Simulation summary

Compound & Space group & Method & Remark & Result \\
\hline
ZnCs₂Se₂ & Ibam & r2SCAN+rVV10 & - & mean atoms-in-molecules (AIM) charge on Cs 0.77 e; mean atoms-in-molecules (AIM) charge on Zn 0.76 e; mean atoms-in-molecules (AIM) charge on Se -1.15 e \\
Nb4InC2N & P-6m2 & r²SCAN & - & ε$_1$ at 633 nm 5.3; dielectric loss factor ε″ at 633 nm wavelength 21 \\
PaMgSr$_2$S$_5$ & No. 36 & r²SCAN & - & Pa spin moment magnitude (with SOC) 0.84 Bohr magnetons \\
Eu2BiFeO7 & Imma & r2SCAN+U & - & total magnetic moment per atom 1.5 μ_B/atom \\
full-Heusler GaZrCo$_2$ & - & r²SCAN & - & C$_{abs}$/V of a small sphere in water (400–700 nm) 9.6 μm²/μm³; C$_{abs}$/V of a small sphere in water (700–1350 nm) 5.0 μm²/μm³ \\
Pd$_2$SrGeSb & No. 129 & r²SCAN & - & reflectance at 450 nm 34 %; reflectance at 550 nm 63 %; reflectance at 633 nm 66 %; reflectance at 650 nm 66 % \\
Zn$_2$La$_2$Ge & No. 12 & r²SCAN & - & interband ε$_2$ at 3 eV 14; interband ε$_2$ at 5 eV 7.9 \\
BiRa$_2$TlO$_6$ & No. 87 & r²SCAN & - & energy above the convex hull 0.0 meV/atom; atomisation energy per atom 4.23 eV atom⁻¹; mass density 9.73 g cm⁻³; E$_{form}$ (SOC) -1.738 eV atom⁻¹ \\
Sr(SH)$_2$·2H$_2$O & No. 12 & r2SCAN+rVV10 & - & mean atoms-in-molecules (AIM) charge on Sr 1.63 e; mean atoms-in-molecules (AIM) charge on O -1.26 e; mean atoms-in-molecules (AIM) charge on H 0.37 e; mean atoms-in-molecules (AIM) charge on S -0.66 e \\
Co4Ni4Rh & I4/mmm & r²SCAN & - & calculated E$_g$ 0.0 eV \\
Ga$_3$Cr$_4$Mo$_2$C$_3$ & No. 15 & r²SCAN & - & average volume per atom 12 Å³ per atom \\
Bi$_3$Pd$_{12}$La & No. 123 & r²SCAN & - & calculated E$_g$ 0.0 eV \\
Ca3YTi4O12 & Pm & r2SCAN+U & - & saturation magnetisation μ_0M_s 0.052 T; spin polarization at E$_F$ 100 % \\
Hf2TaNi & P4/mmm & r²SCAN & - & L* (CIELAB colour) 84; colour parameter a* -1; color parameter b* 9; chroma C* 9 \\
LiSr$_2$BeB$_3$O$_8$ & No. 14 & r²SCAN & - & VB1–VB2 splitting 0.00 eV \\
AlYGe & No. 187 & r²SCAN & - & electric field gradient V$_{zz}$ at Y 1.16 ×10²¹ V/m²; Y quadrupolar asymmetry parameter η$_Q$ 0.00; electric field gradient V$_{zz}$ at Al -0.42 ×10²¹ V/m²; Al quadrupolar asymmetry parameter η$_Q$ 0.00; unsigned quadrupole coupling constant (QCC) of Al 1.50 MHz; highest nuclear quadrupole resonance frequency of aluminum 0.449 MHz \\
ScCuTlSe$_3$ & No. 11 & r2SCAN+rVV10 & - & plasma frequency 2.09 eV; √⟨v_F²⟩ 3.02 ×10⁵ m/s; figure of merit ρ$_{0λ}$ 36.2 ×10⁻¹⁶ Ω m²; lowest Drude plasma frequency 1.21 eV; largest intraband plasma frequency 2.81 eV; ρ$_{0λ}$ along the best axis 20.1 ×10⁻¹⁶ Ω m² \\
UNaCl$_6$ & No. 12 & HSE06 & - & calculated E$_g$ 3.7 eV \\
Ti$_2$Am$_2$SrO$_7$ & No. 139 & r2SCAN+U & - & Fermi-level DOS projected onto Sr 4d orbitals (per eV per Sr atom) 0.008; Fermi-level DOS projected onto Am 6d orbitals (per eV per Am atom) 0.009; Fermi-level DOS projected onto Am 5f orbitals (per eV per Am atom) 0.65; Fermi-level DOS projected onto Ti 3d orbitals (per eV per Ti atom) 0.13; Fermi-level DOS projected onto O 2p orbitals (per eV per O atom) 0.015 \\
Ga$_4$Pt$_{13}$La$_6$ & No. 229 & r²SCAN & - & shear modulus 41.0 GPa; Young's modulus E 112 GPa; ν 0.37; mass density 13.1 g cm⁻³; bulk modulus under hydrostatic loading 139 GPa; A$_U$ 0.91 \\
Ni3Ga2Al2 & R-3m & r²SCAN & - & nickel 3d occupation number per atom 8.9; normalized first moment of the occupied Ni 3d projected density of states about E$_F$ -2.56 eV; gallium 4s occupation number per atom 1.0; normalized first moment of the occupied Ga 4s projected density of states about E$_F$ -7.44 eV; gallium 4p occupation number per atom 2.3; normalized first moment of the occupied Ga 4p projected density of states about E$_F$ -4.26 eV \\
OsCuYb$_2$O$_6$ & No. 12 & r2SCAN+U & - & average volume per atom 12 Å³ per atom \\
Ta$_2$PTe$_2$ & No. 166 & r2SCAN+rVV10 & - & calculated E$_g$^SOC 0.00 eV \\
IrRh$_2$Cr & No. 123 & r²SCAN & metallic, and in good metals electrons carry most of the heat & B/G ratio 1.54; longitudinal wave velocity 5.89 km/s; speed of sound (transverse waves) 3.48 km/s; Debye sound velocity v$_D$ 3.85 km/s; Debye temperature T$_D$ 480 K; lower limit of lattice thermal conductivity 1.3 W/m·K \\
PtNi$_6$Fe & No. 123 & r²SCAN & - & shear modulus 94.3 GPa; Young's modulus E 247 GPa; ν 0.31; mass density 11 g cm⁻³; bulk modulus under hydrostatic loading 219 GPa; A$_U$ 0.64 \\
Ir$_3$Ru$_2$La$_2$B$_4$ & No. 69 & r²SCAN & - & mean atoms-in-molecules (AIM) charge on La 1.57 e; mean atoms-in-molecules (AIM) charge on Ru -0.18 e; mean atoms-in-molecules (AIM) charge on Ir -0.81 e; mean atoms-in-molecules (AIM) charge on B -0.09 e \\
Sc$_6$Y$_2$O & No. 139 & r²SCAN & - & largest sphere-integrated spin magnetisation 0.28 Bohr magnetons \\
RuRbCl$_6$ & No. 166 & r2SCAN+rVV10 & - & unsigned quadrupole coupling constant (QCC) of Ru 13.8 MHz; highest nuclear quadrupole resonance frequency of ruthenium 4.13 MHz; electric field gradient V$_{zz}$ at Cl 18.9 ×10²¹ V/m²; Cl quadrupolar asymmetry parameter η$_Q$ 0.04; unsigned quadrupole coupling constant (QCC) of Cl 37.3 MHz; highest nuclear quadrupole resonance frequency of chlorine 18.7 MHz \\
Ir$_2$CoSc$_3$ & No. 164 & r²SCAN & - & Co spin moment magnitude (with SOC) 1.40 Bohr magnetons \\
W$_3$Ta$_2$ & No. 123 & r²SCAN & - & W–W nearest-neighbor distance 2.75 Å; shortest Ta–W bond length 2.78 Å \\
PuAl2 & Fd-3m & r²SCAN & - & total magnetic moment per atom 1.9 μ_B/atom \\
ordered Ba$_{1.5}$Ca$_{0.5}$TiO$_4$ & No. 164 & r²SCAN & - & effective mass of electrons in the (001) plane 1.8 m₀; electron effective mass along [001] 1.2 m₀ \\